Calculated properties

PBEsol ΔSCF on r²SCAN+rVV10 geometries predicts that an O atom (bonded to H and C, and to Si of the surface) of intact adsorbed iPrOH on dried a-SiO2 slab with a free OH coverage of 1.4 nm⁻² and strained Si exposed at the surface (coverage = 0.69/nm2) (remark: not checked against measurements; one small patch, and a learned potential made the glass; the surface is metastable, as it has a lower form; at best metastable, as a reacted form is lower) has a core-level O 1s binding-energy shift (relative to O bonded to H and C in gaseous iPrOH) of 2.45 eV. r2SCAN gives an O atom (neighbours Ga at 1.88 Å (which has 5 O), Zn at 1.96 Å (3 O), In at 2.07 Å (4 O); 2.64 Å from the defect) at an O vacancy (charge +1; the missing O was bonded to 1 In, 1 Ga and 1 Zn; nearest metals Ga at 1.7 Å, Zn at 2.1 Å, In at 2.2 Å, Zn at 2.8 Å and Zn at 3.0 Å) in glassy InGaZnO4 (remark: not checked against measurements; a learned potential made the glass; this form is never the stable one in HSE06) an isotropic ¹⁷O hyperfine coupling of -17.7 MHz, a principal ¹⁷O hyperfine value (smallest in size) of -7.1 MHz, a principal ¹⁷O hyperfine value (middle in size) of -7.2 MHz and a principal ¹⁷O hyperfine value (largest in size) of -38.7 MHz. harmonic transition-state theory on r²SCAN+rVV10//rev-vdW-DF2 predicts that the reaction [CH3][N]1[Si]2[N]([CH3])[C]12[CH3]* → cyclo[C(CH3)(NCH3)N(CH3)Si]* on Ru(10-11) (remark: the same calculation in rev-vdW-DF2 missed its lab check on barriers; a bond is so stretched that an adsorbate may be little more than its pieces; further bonds break past the saddle) has a log10 of the forward rate constant in s⁻¹ (200 °C) of 11.8, a log10 of the forward rate constant in s⁻¹ (300 °C) of 12.4 and a log10 of the forward rate constant in s⁻¹ (400 °C) of 12.9. r²SCAN-D4//ωB97X-D3(BJ) gives the gas-phase dissociative electron attachment e⁻ + SF5 → SF4⁻ + F (remark: not checked against measurements) a thermochemical threshold energy at 0 K of 0.18 eV. ωB97M-V//r²SCAN+rVV10 gives the reaction Hf(NEtMe)4 → Hf(NEtMe)3* + NEtMe* (dissociative adsorption) on β-Si3N4(0001) without adsorbates (1.50 nm² surface cell) (remark: r2SCAN+rVV10 missed its lab check on barriers; other bonds change too) a reverse barrier of 0.98 eV. LDA predicts that perovskite-type KTaO3 ((001) film at +1% biaxial strain, space group Amm2) (remark: not checked against measurements) has a theoretical band gap of 2.11 eV. r²SCAN on r²SCAN+rVV10 geometries gives the reaction Si-O + H2 → Si-H + H-O of one molecule with one Si-O bond in fluorinated silica glass (SiOF) at 7 at.% F (simulated as Si36F8O68) (at one Si–O bond (1.62 Å) chosen for its low-lying transition state, where the attacked Si has 1 F and 3 O neighbors and the leaving O has 2 Si neighbors and a bond angle of 135°) (remark: the same calculation in r2SCAN+rVV10 missed its lab check on reaction energies; the glass is a bond-switching model) a reaction energy (from the free gas and the empty glass, negative if favourable) of 0.88 eV. HSE06 (relaxed in HSE06) + transition-state theory with r²SCAN prefactors predicts that an O vacancy in amorphous In-Ga-Zn oxide (In:Ga:Zn = 3:2:1) (174-atom sample no. 7) (remark: a learned potential made the glass; not checked against measurements) has a log10 of the defect's diffusivity in cm²/s (charge +2, at 100 °C) of -16.1, a log10 of the defect's diffusivity in cm²/s (charge +2, at 200 °C) of -13.1, a log10 of the defect's diffusivity in cm²/s (charge +2, at 300 °C) of -11.1 and a log10 of the defect's diffusivity in cm²/s (charge +2, at 400 °C) of -9.7. rev-vdW-DF2//r²SCAN+rVV10 gives InCl3 adsorbed on Si(111)-(1×1)-H with monolayer H termination of the top Si atoms (molecular adsorption, coverage 0.87 nm⁻²) (remark: not checked against measurements; counts from the monomer, though the vapour can be largely dimers) an adsorption energy (negative if bound) of -0.58 eV. optB88-vdW//rev-vdW-DF2 gives the reaction OCHNCHO* → OCHNCO* + H* on Cu(111) (remark: the same calculation in rev-vdW-DF2 missed its lab check) an activation barrier from the adsorbed reactant of 1.55 eV. RPBE + harmonic transition-state theory on rescaled r²SCAN geometries and vibrations gives an excess fluorine atom in a-Ta4N5 (average over simulation cells, without tunneling correction) (remark: not checked against measurements; a most stable site has a host atom moved to another place, and a lower one may have been missed; an unconverged hop may be higher; for H in metallic glasses such barriers are mostly above the measured ones; a learned potential made the glass; may be off by several orders of magnitude) a log10 of the diffusivity in m²/s (25 °C) of -54.4, a log10 of the diffusivity in m²/s (100 °C) of -44.8 and a log10 of the diffusivity in m²/s (400 °C) of -27.9. rev-vdW-DF2//r²SCAN+rVV10 gives the reaction Cl(g) → Cl(surface) on Cl/Ni(111) with 4.8 Cl atoms nm⁻² adsorbed on the originally clean surface (0.62 nm² surface cell) (remark: r2SCAN+rVV10 missed its lab check; its electronic state is in doubt) a mean reaction energy (from zero up to this coverage) of -3.60 eV. transition-state theory on rev-vdW-DF2//r²SCAN+rVV10 predicts that the reaction [C4H7O2]* + HfCp(NMe2)3 → NMe2* + [C4H7O2]Hf(C5H5)(NMe2)2* (HfCp(NMe2)3 = (cyclopentadienyl)tris(dimethylamido)hafnium) at a full inhibitor layer of butanoic acid (bound by nPrCOOH + OH* → C4H7O2* + H2O; 5.0 per nm²) on amorphous HfO2 with 6.7 OH per 100 Å² of surface (10 Pa gas pressure, 1.19 nm² cell) (remark: not checked against measurements; from a constrained structure, not a true saddle; one patch of a glass that a learned potential made; the final products' energy is unknown; with estimated vibrations) has a log10 of the net rate per site in s⁻¹, ignoring competing reactions (150 °C) of -51.5, a log10 of the net rate per site in s⁻¹, ignoring competing reactions (250 °C) of -43.0 and a log10 of the net rate per site in s⁻¹, ignoring competing reactions (350 °C) of -37.2. rev-vdW-DF2//r²SCAN+rVV10 predicts that the reaction Zr(PMe3)* + 4 F* → ZrF4(PMe3)(g) at the added Zr atom (originally bonded to 6 F) on β-phase ZrF4(100) with a single added ZrF4 unit (1.54 nm² surface cell) (remark: not checked against measurements; a state may be metastable) has a desorption energy of the etch product of 1.85 eV. ωB97M-V//ωB97X-D3(BJ) predicts that the gas-phase dissociation SnMe3I⁻ → SnMe2I⁻ + CH3 (remark: not checked against measurements) has a dissociation energy at 0 K of 0.98 eV. PBEsol (partly with r²SCAN force constants) + T-matrix and Boltzmann transport predicts that antimony at the aluminum position in aluminium nitride (defect charge -2, conc. 1E20 cm-3, temp. 300 K, relaxation-time approx., w/o free-carrier scattering) (remark: the same calculation in r2SCAN missed its lab check on dopants that give free carriers; the defect's scattering is probably a little low; from a small supercell, whose images affect the defect strongly) has a phonon frequency (below which 50% of the heat is carried) of 6.2 THz and a phonon mean free path (below which 50% of the heat is carried) of 33 nm. r²SCAN-D4//ωB97X-D3(BJ) gives the gas-phase DEA reaction SnCl4(PH3) + e⁻ → SnCl3(PH3) + Cl⁻ (remark: not checked against measurements) a thermochemical threshold energy at 0 K of -0.21 eV. ωB97M-V//ωB97X-D3(BJ) gives gaseous InH2(NEt2) (name: (diethylamido)dihydridoindium) a change in the cation's energy on relaxing from the neutral's geometry of -0.56 eV. HSE06 on r²SCAN geometries predicts that a Zn atom (neighbours O at 1.94, 1.98 and 2.00 Å; nearest metal Ga at 2.80 Å; 1.84 Å from the defect) at an O vacancy (charge +1; the missing O was bonded to 1 Ga and 2 Zn; nearest metals Zn at 1.8 Å, Ga at 1.9 Å, Zn at 2.3 Å, Zn at 3.5 Å and Zn at 3.6 Å) in non-crystalline In–Ga–Zn oxide with [In]:[Ga]:[Zn] = 1:1:4 (remark: not checked against measurements; a learned potential made the glass; the isotropic part lacks core polarization; this form is never the stable one in HSE06) has an isotropic ⁶⁷Zn hyperfine coupling of 180 MHz, a principal ⁶⁷Zn hyperfine value (smallest in size) of 171 MHz, a principal ⁶⁷Zn hyperfine value (middle in size) of 172 MHz and a principal ⁶⁷Zn hyperfine value (largest in size) of 198 MHz. PBE0-D3(BJ)//ωB97X-D3(BJ) predicts that the gas-phase dissociative ionization e⁻ + SiF2(NHtBu) → SiF2 + NHtBu⁺ (rearranged) + 2 e⁻ (remark: not checked against measurements) has a thermochemical threshold energy at 0 K of 7.37 eV. r2SCAN predicts that an In atom (neighbours O at 2.05, 2.10, 2.10, 2.14 and 2.26 Å; nearest metal In at 3.07 Å; 2.22 Å from the defect) at an O vacancy (charge +2; the missing O was bonded to 3 In and 1 Zn; nearest metals In at 2.2 Å, In at 2.2 Å, In at 2.4 Å, Zn at 2.9 Å and In at 3.6 Å) in non-crystalline In–Ga–Zn oxide with [In]:[Ga]:[Zn] = 2:1:1 (remark: such values missed their lab check, which had only other elements; a learned potential made the glass; includes a lasting rearrangement of the glass) has a quadrupole coupling C_Q of ¹¹⁵In of 467 MHz and a field-gradient asymmetry η of 0.38. r²SCAN + Boltzmann transport with a constant mean free path predicts that ZrAl3-type Pd3In in I4/mmm (relaxed using the r2SCAN functional) (remark: this method missed its lab check) has an apparent carrier density from the size of the mean Hall coefficient at 295 K of 0.633 ×10²² cm⁻³ and a Hall mobility at 295 K per nm of mean free path of 3.17 cm²/(V s). HSE06 predicts that interstitial-type O defect near the boundary of non-crystalline HfO2 on non-crystalline In3GaZn2O8 (interface 1, depth 5.9 Å into a-HfO2, CN(Hf) = 2 and CN(O) = 1 for charge +2, CN(Hf) = 3 for charge -2) (remark: one site in one model; the glass itself may hold the carrier; includes a wider rearrangement of the stack; the defect moves or rebonds away from this site; not converged with the cell's size; this method missed its lab check; includes rebonding) has a mass-weighted displacement ΔQ between the charge states (0/-2) of 19.1 amu^½ Å. r2SCAN gives a Ga atom (bonded to 5 O; 2.33 Å from the defect) at interstitial H (charge +1; as a hydroxyl; nearest metals Ga at 2.3 Å, Zn at 2.5 Å, In at 2.6 Å, In at 2.9 Å and Ga at 2.9 Å) in amorphous In-Ga-Zn oxide (In:Ga:Zn = 1:3:6) (remark: such values missed their lab check; a learned potential made the glass) a quadrupole coupling C_Q of ⁷¹Ga of 14.6 MHz and a field-gradient asymmetry η of 0.82. RPBE-D3//r²SCAN+rVV10 gives B2H6/MgO(100), clean surface (coverage 0.71 per nm², reacted: 1 of its B on 2 Mg and 1 O, rearranged, and in the adsorbate 1 B-H bond opened) (remark: not checked against measurements; other products may be lower) a reactive adsorption energy from the gas (negative if exothermic) of -1.20 eV. RPBE//r²SCAN+rVV10 predicts that the etch step (*Ge)GeF3 + H2O(g) → *GeH + GeF3(OH)(g) (H2O breaking the last Ge-Ge back bond; once the site has reacted with 2 HF) on H-terminated Ge(100)-(2×1) (one H per dimer atom) (1.28 nm² surface cell) (remark: not checked against measurements) has an adsorption energy before reaction (negative if bound) of 0.02 eV. r²SCAN+rVV10 gives a tetragonal BaTiO3(001) thin film (space group P4mm) with aluminum (001) top and bottom electrodes shorted together (16 cation planes thick, ending in TiO2 below and BaO above, fcc Al strained to fit the film, abrupt single-domain model, polarized toward the top interface, polarity named as it started, planes counted from the interface that the polarization points away from) (remark: not checked against measurements; the film lost most of its polarization as it relaxed; an electrode reconstructed) an out-of-plane polar cation-anion offset in cation plane 1 of 0.23 Å, an out-of-plane polar cation-anion offset in cation plane 2 of 0.14 Å, an out-of-plane polar cation-anion offset in cation plane 3 of 0.15 Å, an out-of-plane polar cation-anion offset in cation plane 4 of 0.11 Å, an out-of-plane polar cation-anion offset in cation plane 5 of 0.11 Å and an out-of-plane polar cation-anion offset in cation plane 6 of 0.07 Å. PBE0-D3(BJ)//ωB97X-D3(BJ) predicts that gas-phase silyl group transfer between SiH2Cl2 and SiH4 producing SiH3SiHCl2 and H2 (remark: not checked against measurements) has an activation enthalpy at 298 K (from separated reactants, singlet path) of 246.1 kJ/mol. r²SCAN ΔSCF on r²SCAN+rVV10 geometries gives an N atom (bonded to N and O) of intact adsorbed N2O on pristine Ir(111) (coverage = 0.98/nm2) (remark: at best metastable, as a reacted form is lower) a core-level N 1s binding energy (from the Fermi level, calibrated to one measured line) of 399.28 eV. r²SCAN ΔSCF on r²SCAN+rVV10 geometries predicts that a Cl atom (in Cl3Si; bonded to Si; accepting an H bond from O; one of 3 alike) of the adsorbed product of the step O-H* + SiCl4 → O-SiCl3* + HCl on hydroxylated α-Al2O3(0001) surface with 15.3 bridging OH groups per nm² (coverage = 0.73/nm2) (remark: its lab check passed, but had no case like this; the product may have lower forms) has a core-level Cl 2p3/2 binding energy (from the vacuum level of the adsorbate-free surface, calibrated to one measured line) of 204.63 eV. LDA predicts that a superlattice of alternating rutile TiO2 and SnO2 layers in the (100) orientation (2 and 1 cation planes in turn, stress-free, space group Pnn2) (remark: not checked against measurements; the rutile cell can't hold a distortion that may lower it) has a theoretical band gap of 1.92 eV. HSE06 predicts that an O vacancy near the interface of SiO2 on Si(001) (model 2) (2.5 Å into the amorphous SiO2 from interface 1, at a site bonded to 2 Si) (remark: one site in one model; one charge is only metastable; this method missed its lab check; includes rebonding) has a mass-weighted displacement ΔQ between the charge states (+2/0) of 16.0 amu^½ Å.